B3LYP-D4/C-PCM predicts that the fifth transition state in the aqueous cleavage of the Si-H bond of Si(SiH3)(NH2)(OH)-H (a cluster model of silicon with nitrogen) by F⁻ (3 further explicit waters, etchant at 1 mol/L, associative path; at this point: H transfer) has a Si-H distance (bond to the leaving group) of 3.516 Å and a magnitude of the imaginary frequency of 1057 cm-1.

ωB97X-D3(BJ) gives gaseous SiH2(NEt2) (name: (diethylamido)dihydridosilicon) a Si-H distance (center to ligand) of 1.497 Å, a Si-N distance of 1.721 Å, a H-Si-H angle of 110 degrees and a H-Si-N angle of 107 degrees.

B3LYP-D4/C-PCM gives the second transition state in the aqueous oxidation of the Si-H bond of Si(SiH3)(CH3)(OH)-H (a cluster model of silicon with carbon) by HO2⁻ (3 further explicit waters, etchant at 1 mol/L, multistep oxidation; at this point: H-O forms, Si-H breaks, O-O breaks and H transfer) a Si-H distance (bond to the leaving group) of 1.626 Å and a magnitude of the imaginary frequency of 594 cm-1.

ωB97X-D3(BJ) predicts that the first-order saddle point for formation of SiH3 and OH from SiH4 and atomic O via gas-phase abstraction (triplet PES) (remark: a structure keeps a stray imaginary mode) has a Si-H distance (breaking bond) of 1.58 Å, a Si-H Mayer bond order (breaking bond) of 0.69, a O-H distance (forming bond) of 1.42 Å and a O-H Mayer bond order (forming bond) of 0.31.

ωB97X-D3(BJ) predicts that the silylation channel of the gas-phase SiHCl3 + Si2H6 reaction leading to SiH3SiCl3 + SiH4 has a Si-H distance (reacting bond in the first reactant) of 1.47 Å, a Si-H Mayer bond order (reacting bond in the first reactant) of 0.94, a Hirshfeld charge on the Si in the first reactant of 0.35 e, a Si-Si distance (reacting bond in the second reactant) of 2.33 Å, a Si-Si Mayer bond order (reacting bond in the second reactant) of 0.95 and a Hirshfeld charge on the Si at the reaction site in the second reactant of 0.2 e.

B3LYP-D4/C-PCM gives the first intermediate in the aqueous cleavage of the Si-H bond of Si(SiH3)(OH)2-H (a cluster model of silicon) by OH⁻ (3 further explicit waters, etchant at 1 mol/L, associative path; at this point: adduct) a Si-H distance (bond to the leaving group) of 1.570 Å.

ωB97X-D3(BJ) gives the gas-phase Ru(CH2CHCH2)2 + SiH2Cl2 → RuH(CH2CHCH2)2(SiHCl2) oxidative addition transition state (elementary reaction 2 of 2 in the spin-singlet route) a Si-H distance (bond that the reaction breaks) of 1.99 Å, a Si-H Mayer bond order (bond that the reaction breaks) of 0.32, a Ru-Si distance (bond that the reaction forms) of 2.28 Å, a Ru-Si Mayer bond order (bond that the reaction forms) of 0.80, a Ru-H distance (bond that the reaction forms) of 1.60 Å and a Ru-H Mayer bond order (bond that the reaction forms) of 0.63.

B3LYP-D4/C-PCM predicts that the first transition state in the aqueous oxidation of the Si-H bond of SiH2F-H by HO2⁻ (3 further explicit waters, etchant at 1 mol/L, multistep oxidation; at this point: Si-O forms) has a Si-H distance (bond to the leaving group) of 1.473 Å, a magnitude of the imaginary frequency of 36 cm-1, a Si-O distance (forming bond) of 2.716 Å and an angle between the forming bond and the bond to the leaving group of 76 degrees.

ωB97X-D3(BJ) predicts that gaseous SiH(CF3) (name: hydrido(trifluoromethyl)silicon) has a Si-H distance of 1.513 Å, a Si-C distance of 1.968 Å and a C-Si-H angle of 90 degrees.

ωB97X-D3(BJ) predicts that gaseous SiH2(NHtBu)⁺ (singlet, cation of: (tert-butylamido)dihydridosilicon) has a Si-H distance (center to ligand) of 1.464 Å, a Si-N distance of 1.633 Å, a H-Si-H angle of 122 degrees, a smallest H-Si-N angle of 116 degrees and a largest H-Si-N angle of 122 degrees.

ωB97X-D3(BJ) predicts that the silylation channel of the gas-phase SiH(CH3)3 + Si2H6 reaction leading to CH3Si(CH3)2SiH3 + SiH4 has a Si-H distance (reacting bond in the first reactant) of 1.49 Å, a Si-H Mayer bond order (reacting bond in the first reactant) of 0.94, a Hirshfeld charge on the Si in the first reactant of 0.36 e, a Si-Si distance (reacting bond in the second reactant) of 2.33 Å, a Si-Si Mayer bond order (reacting bond in the second reactant) of 0.95 and a Hirshfeld charge on the Si at the reaction site in the second reactant of 0.2 e.

B3LYP-D4/C-PCM predicts that the third transition state in the aqueous cleavage of the Si-H bond of SiH3-H by OH⁻ (3 further explicit waters, etchant at 1 mol/L, associative path; at this point: H transfer) has a Si-H distance (bond to the leaving group) of 3.398 Å and a magnitude of the imaginary frequency of 1157 cm-1.

ωB97X-D3(BJ) predicts that gaseous SiHFClI⁺ (doublet, cation of: chlorofluoroiodosilane) has a Si-H distance of 1.459 Å, a Si-F distance of 1.562 Å, a Si-Cl distance of 1.986 Å, a Si-I distance of 2.554 Å, a Cl-Si-F angle of 115 degrees and a Cl-Si-H angle of 118 degrees.

ωB97X-D3(BJ) predicts that gaseous SiH(vinyl)⁺ (doublet, cation of: hydrido(vinyl)silicon) has a Si-H distance (center to ligand) of 1.488 Å, a Si-C distance (center to ligand) of 1.792 Å and a C-Si-H angle of 121 degrees.

B3LYP-D4/C-PCM predicts that the second transition state in the aqueous oxidation of the Si-H bond of Si(OH)3-H by peracetic acid (3 further explicit waters, etchant at 1 mol/L, multistep oxidation; at this point: 2 H transfers) has a Si-H distance (bond to the leaving group) of 1.487 Å and a magnitude of the imaginary frequency of 506 cm-1.

B3LYP-D4/C-PCM predicts that the second transition state in the aqueous oxidation of the Si-H bond of Si(GeH3)3-H (a cluster model of SiGe) by H2O2 (3 further explicit waters, etchant at 1 mol/L, multistep oxidation; at this point: H-O forms, Si-H breaks and O-O breaks) has a Si-H distance (bond to the leaving group) of 1.546 Å and a magnitude of the imaginary frequency of 557 cm-1.

B3LYP-D4/C-PCM predicts that Si(GeH3)(SiH3)2-H in aqueous solution (reactant state, dash marks the bond to be attacked) has a Si-H distance (bond to the leaving group) of 1.491 Å.

ωB97X-D3(BJ) predicts that gaseous SiH⁻ (triplet, anion of: silylidyne radical) has a Si-H distance of 1.552 Å.

ωB97X-D3(BJ) gives the formation of SiHI2 and H2O from SiH2I2 and OH via gas-phase abstraction a Si-H distance (reacting bond in the first reactant) of 1.48 Å, a Si-H Mayer bond order (reacting bond in the first reactant) of 0.94 and a Hirshfeld charge on the Si in the first reactant of 0.24 e.

ωB97X-D3(BJ) predicts that the TS for the homogeneous vapor-phase exchange of ligands that converts AlH(CH3)2 and SiH2I2 into Al(CH3)2I and SiH3I (on the singlet potential energy surface) has a Si-H distance (forming bond) of 1.62 Å and a Si-H Mayer bond order (forming bond) of 0.54.

B3LYP-D4/C-PCM predicts that the first transition state in the aqueous oxidation of the Si-H bond of SiH2(SiH3)-H (a cluster model of silicon) by peracetic acid (3 further explicit waters, etchant at 1 mol/L, multistep oxidation; at this point: Si-O forms) has a Si-H distance (bond to the leaving group) of 1.483 Å, a magnitude of the imaginary frequency of 85 cm-1, a Si-O distance (forming bond) of 2.545 Å and an angle between the forming bond and the bond to the leaving group of 74 degrees.

ωB97X-D3(BJ) predicts that gaseous SiH3(CH2Ph) (name: (benzyl)silane) has a Si-H distance (center to ligand) of 1.487 Å, a Si-C distance (center to ligand) of 1.881 Å, a smallest C-Si-H angle of 110 degrees, a largest C-Si-H angle of 111 degrees and a H-Si-H angle of 109 degrees.

ωB97X-D3(BJ) gives the TS for the homogeneous vapor-phase exchange of ligands that converts SiHCl3 and Al(C2H5)3 into SiCl3CH2CH3 and AlH(C2H5)2 (on the singlet potential energy surface) a Si-H distance (breaking bond) of 1.59 Å, a Si-H Mayer bond order (breaking bond) of 0.54, a Al-C distance (breaking bond) of 2.11 Å, a Al-C Mayer bond order (breaking bond) of 0.49, a Si-C distance (forming bond) of 2.15 Å and a Si-C Mayer bond order (forming bond) of 0.64.

B3LYP-D4/C-PCM predicts that the transition state in the aqueous cleavage of the Si-H bond of SiH(SiH3)2-H (a cluster model of silicon) by water (2 further explicit waters, in pure water, direct path with no adduct; at this point: Si-O forms, Si-H breaks and 3 H transfers) has a Si-H distance (bond to the leaving group) of 1.699 Å, a magnitude of the imaginary frequency of 329 cm-1, a Si-O distance (forming bond) of 1.735 Å and an angle between the forming bond and the bond to the leaving group of 83 degrees.